Simulation summary

shandite-type Pb₂Rh₃Se₂, at 2 GPa by DFT-PBEsol → atomic volume 19.1 A^3/atom
m-lithium zirconate, +3% biaxial strain in the (001) plane by rigid-ion Morse (force field) → total energy per atom referenced to zero strain 10.46 meV atom⁻¹, average in-plane normal stress (+ tensile, − compressive) 5.111 GPa
CsSnClI2 (Pmmm) by DFT-PBE → hole effective mass (harmonic mean over directions) 0.397 m_0, isotropic shear modulus μ (Hill approximation) 5.64 GPa, aggregate Young's modulus Y (VRH) 15.07 GPa, Poisson's ratio (Voigt–Reuss–Hill average) 0.337, polycrystalline longitudinal elastic wave velocity v_l 2.371 km s⁻¹
FeAl (Pm-3m), +1% uniaxial strain along [001] by DFT-PBEsol (remark: without LO-TO splitting) → maximum zone-center phonon frequency (no LO-TO splitting) 360 cm^-1
monoclinic Al₂In₄P₃Sb₃ (Cm, #8), +1.5% biaxial strain in the (001) plane by DFT-PBEsol → cell length a 18.93 Å, lattice constant b 4.373 Å, cell length c 8.462 Å, density 4.736 g/cm³, average distance from each atom to its closest neighbor 2.577 Å, min. In–1NN distance 2.561 Å
rhombohedral ordered AlP₀.₅Sb₀.₅ (R3m, #160), at 2 GPa by LAK → atomic volume 24.7 A^3/atom
trigonal selenium (P3₁21, #152), +1.2% biaxial strain in the (0001) plane by revPBE+D3(BJ) → calculated energy band gap 0.44 eV [experimental value: unstrained Se (P3121): band gap 1.8 eV (0 K)]
TaPbSe2 (P-6m2), -3% uniaxial strain along [11-20], other dimensions held by DFT-PBEsol (remark: without LO-TO splitting) → maximum zone-center phonon frequency (no LO-TO splitting) 289 cm^-1